DFT results

C<sub>2</sub>Mg (P4<sub>2</sub>/mnm) was studied in MS2, where its median optical transition energy equals 6.945 eV. Within MACE-MPA-0 (machine-learned potential), Zr3VTa6Si8 (P1) (remark: without LO-TO splitting) is found to have a maximum zone-center phonon frequency (no LO-TO splitting) of 459 1/cm. ordered Al<sub>0.2</sub>Sc<sub>0.8</sub>N (I4/m) was studied in PET-MAD-S 1.6 (machine-learned potential) (remark: without LO-TO splitting), where its maximum zone-center phonon frequency (no LO-TO splitting) equals 607 1/cm. Within AM05, Co<sub>3</sub>Ni<sub>4</sub>Pd (C2/m) is found to have a net magnetization of 1.00 Bohr magnetons per atom.